Simulation summary

Within r2SCAN+D4, the (001) facet of α-ZrNI is found to have an IP of 6.2 eV.
Within r2SCAN meta-GGA, the (001) surface of Ra2ZrS4 (space group I4/mmm) is found to have an IP of 4.5 eV.
Within r2SCAN+U, the (110) facet of NaCrSi₂O₆ (space group C2/c, #15) is found to have an IP of 6.2 eV.
The (011) surface of NaLa2RuO6 (space group P21/c) was studied in r2SCAN meta-GGA, where its IP equals 3.6 eV.
Within r2SCAN+rVV10, the (0001) surface of Ca2Ga2Se2S3 (space group P-3m1) is found to have an IP of 5.9 eV.
The (001) facet of Fe₂P₂O₇ (space group P1̄, #2) was studied in r2SCAN meta-GGA, where its IP equals 4.5 eV.
The (001) surface of BiInTe (space group Pnma) was studied in r2SCAN meta-GGA, where its IP equals 5.3 eV.
The (110) facet of ludwigite Ni₅SnO₄(BO₃)₂ was studied in r2SCAN+U, where its IP equals 5.6 eV.
The (001) facet of AgBiO₂ (space group P2₁/m, #11) was studied in r2SCAN+rVV10, where its IP equals 5.1 eV.
The (112) facet of SrSm₂FeSe₅ (space group I4/mcm, #140) was studied in r2SCAN meta-GGA (remark: 4f levels left out), where its IP equals 5.0 eV.
The (010) facet of Ba₂PrGaS₅ (space group Ima2, #46) was studied in r2SCAN meta-GGA (remark: 4f levels left out), where its IP equals 4.8 eV.
Within r2SCAN+rVV10, the (100) facet of Zn₂O(SO₄) (space group C2/m, #12) is found to have an IP of 7.4 eV.
Within r2SCAN meta-GGA, the (121) facet of ScAlO₃ perovskite (space group Pnma, #62) is found to have an IP of 6.8 eV.
The (100) facet of KSO₂Br (space group Pmmn, #59) was studied in r2SCAN+rVV10, where its IP equals 6.3 eV.
Within r2SCAN meta-GGA, the (011) facet of Tl₃BSe₃ (space group P2₁/m, #11) is found to have an IP of 4.8 eV.
The (100) facet of K₂MgSnTe₄ (space group I4̄2m, #121) was studied in r2SCAN+rVV10, where its IP equals 5.7 eV.